We ran SevenNet-l3i5+D3(BJ) (machine-learned potential) on a neutral missing O atom (VO) (4-fold site) in Zr3GeO8 in I-42m, tetragonal (24-atom simulation cell, with respect to the elemental phases) and found that its defect formation enthalpy ΔHf is 3.85 eV.
When an ultrathin sheet of MoSSe in Imm2, orthorhombic (1-layer-thick film) is calculated with optB88-vdW, the electron effective mass m* is 0.58 m_e.
We ran PBE+rVV10L on a Hg dopant on an Al site (HgAl) in AlBN2 in Pmc2_1, orthorhombic (doped with 25% mercury) (remark: doubtful: the moment doesn't fit the electron count, so bands are partly filled on this k-mesh) and found that its net spin magnetisation per cell is 0.862 Bohr magnetons and its largest single-site spin moment (m_max) is 0.196 Bohr magnetons.
We ran PBE+D3(BJ) on TaWSe4 in Cm, monoclinic and found that its mean atomic volume is 20.4 Å^3/atom.
When the (001) surface of Pb in Fm-3m (14.8 Å film) is calculated with PBEsol, the ⟨dNN⟩ is 3.385 Å, the z_max − z_min of the slab's atomic positions is 12.03 Å and the shortest interatomic distance is 3.356 Å.
We ran PET-OMAD-S (machine-learned potential) on Na3LiH8N4 in C2, monoclinic and found that its Hill shear modulus is 5.61 GPa, its Young's modulus E in the Hill approximation is 14.89 GPa, its highest Γ-point phonon frequency of the simulation cell is 3371 cm⁻¹, its Poisson's ratio (Voigt–Reuss–Hill average) is 0.327, its longitudinal sound velocity vl (polycrystalline) is 3.975 km s⁻¹ and its transverse wave speed cT in a polycrystalline solid is 2.014 km s⁻¹.
When a (001)-oriented surface of Al2Si2O7 in C2/c, monoclinic (8.8 Å thin film) is calculated with PBE, the calculated smallest direct gap is 4.833 eV.
When a (001)-oriented surface of beta-SnF2 in P2_12_12_1, orthorhombic (16.5 Å thin film) is calculated with PET-MAD-S 1.6 (machine-learned potential) (remark: doubtful: the cells may differ in a second way, such as a distortion that only some of them made, so their differences needn't come from the stated change), the surface energy σ is 0.15 J/m^2.
We ran PBEsol on a Ga dopant on an Al site (Ga_Al) in AlVC2 in R3m, rhombohedral (site fraction 1/7) and found that its substitutional energy is 0.94 eV.
When monoclinic In2Ge2O7 is calculated with PBEsol+D3, the calculated band gap Eg is 1.75 eV. In the lab, it shows a band gap of 4.43 eV.
We ran PBE on I substituting for Te in pyrite-type MgTe2 in Pa-3 (1 in 16) and found that its substitutional energy is 0.14 eV.
We ran PET-MAD-S 1.6 (machine-learned potential) on a B dopant on a Si site (BSi) (site 2 of 2) in ordered Sn0.25Si0.25Ge0.5 in R3m, rhombohedral (site fraction 1/8) and found that its substitutional energy is 1.19 eV.
We ran PBEsol on L10 AuAg and found that its electronic density of states near the Fermi level (within about 0.2 eV) is 0.299 states/eV per atom and its mean Fermi velocity ⟨vF⟩ is 12.10 10⁵ m/s.
When SrLiSn in P6_3/mmc, hexagonal is calculated with vdW-DF2, the electronic density of states near the Fermi level (within about 0.4 eV) is 0.324 states/eV per atom.
We ran rVV10 on an ultrathin sheet of BN in P-6m2, hexagonal (4L) and found that its cleavage energy is 0.49 J/m^2.
When a (100)-oriented surface of α-KHF2 in I4/mcm, tetragonal (8.4 Å thin film) is calculated with PBEsol, the ionization energy is 8.25 eV.
When a (110)-oriented surface of MnCuZn2 in P4/mmm, tetragonal (7.7 Å thin film) is calculated with PBE, the surface energy σ is 1.39 J/m^2.
We ran PBE0@PBE on a (11-20)-oriented surface of ordered Mg0.5Zn0.5O in R3m, rhombohedral (6.5 Å thin film) and found that its calculated band gap Eg is 4.56 eV. In the lab, Mg0.5Zn0.5O (alloy) shows a band gap of 4.5 eV (film).
We ran PBEsol on a neutral As antisite on the Mo site (AsMo) in WMoP3As in Cm, monoclinic (36-atom host supercell) and found that its electronic density of states near the Fermi level (within about 0.4 eV) is 0.213 states/eV per atom.
When C substituting for N (next to 2 Al) in YScAl4N6 in Cm (8.33% C) is calculated with LDA, the net spin magnetisation per cell is 1 Bohr magnetons and the largest single-site spin moment (m_max) is 0.385 Bohr magnetons.
When the (11-20) surface of InGaNSb in P3m1 (7.8 Å film) is calculated with r2SCAN, the calculated band gap Eg is 0.27 eV.
When L12 Ni3Fe in Pm-3m, cubic is calculated with LDA, the electronic density of states near the Fermi level (within about 0.4 eV) is 0.981 states/eV per atom, the spin polarization around the Fermi energy is -55.51 % and the largest single-site spin moment (m_max) is 2.813 Bohr magnetons. Experimentally, it has an ordered moment of 3.1 μB (single crystal, for Fe, 300 K, atomically ordered, neutron scattering).
We ran LDA on Ge4S2SeTe in Pm, monoclinic and found that its mh* (harmonic average over directions) is 0.369 m_e.
We ran LDA on a neutral missing Se atom (VSe) in TiSSe in P-3m1, trigonal (24-atom host supercell) (remark: doubtful) and found that its electronic density of states near the Fermi level (within about 0.4 eV) is 0.433 states/eV per atom.
When a (001)-oriented surface of Ag (10.3 Å thin film) is calculated with PBEsol, the surface energy σ is 1.10 J/m^2. In experiments on Ag (Fm-3m), the mean surface energy is 1.13 J/m² (solid-vapor interface).
When In8O11N in P1 (far pair) is calculated with r2SCAN, the net spin magnetisation per cell is 2 Bohr magnetons and the largest single-site spin moment (m_max) is 0.670 Bohr magnetons.
When a (11-20)-oriented surface of delta-WN in P-6m2, hexagonal (8.5 Å thin film) is calculated with LDA+SOC, the WF is 4.78 eV. When WN (phase not stated) is measured, the work function is 5 eV (capacitor top electrode material).
We ran PET-OMat-S (machine-learned potential) on Hf4Nb2C3N3 in Pm, monoclinic and found that its Hill shear modulus is 151.1 GPa and its Young's modulus E in the Hill approximation is 377.5 GPa.
We ran PET-OMat-S (machine-learned potential) on a (001)-oriented surface of Ti2CN in Pmmn, orthorhombic (18.1 Å thin film) and found that its surface energy σ is 3.58 J/m^2.
When a (100)-oriented surface of tetragonal HfO2 (8.8 Å thin film) is calculated with LDA, the surface energy σ is 1.82 J/m^2.
We ran HSE06@PBE on a (010)-oriented surface of Ga3AlPAs3 in Cm, monoclinic (7.9 Å thin film) and found that its calculated smallest direct gap is 2.237 eV.
When AlIn2B3N6 in Cm, monoclinic is calculated with PBE (remark: doubtful: it includes the strain energy of another functional's geometry), the E_mix (ref. AlBN2 and InBN2, both Cm) is 8.505 meV/atom.